| formula | system | method | remark | C_Q(¹⁷O) [MHz] |
|---|---|---|---|---|
| low-density a-InGaZnO4 (ρ = 5.53 g/cm³) | O atom (bonded to 1 In, 1 Ga and 1 Zn at 1.81 to 2.16 Å), defect-free, quenched sample 1 | HSE06 on r2SCAN geometries | such values missed their lab check; a learned potential made the glass; the sign means little, as η is near 1 | -3.54 |